Calculated properties

According to HSE06, Pd_Ge in stannite copper cadmium germanium selenide (sublattice concentration 1/5) (remark: doubtful: it includes the strain energy of another functional's geometry) has a substitution energy E_sub of 2.01 eV.
At the PBEsol level, Sb_Hf (4-fold site) in ordered Hf₀.₅Zr₀.₅S₁.₅Te₀.₅ in P2/m, #10 (sublattice concentration 1/4) (remark: doubtful: it includes the strain energy of another functional's geometry) shows a substitution energy E_sub of 4.17 eV.